Computed values

formula; case; method; remark; mixing energy relative to isostructural BiSbSeTe2 and BiAsSeTe2 sheets [meV/atom]
Bi3SbAs2Se3Te6; free-standing 2D crystal; PET-OMAD-S (machine-learned potential); -; 6.736
Bi3Sb2AsSe3Te6; sheet; DFT (LDA); doubtful: it includes the strain energy of another functional's geometry; 8.405